Computed values

We ran r2SCAN+rVV10 on a slab cut parallel to the (110) plane of LaAlGe (lanthanum aluminum germanide) (roughly 8 angstroms thick) and found that its vacuum work function is 3.6 eV.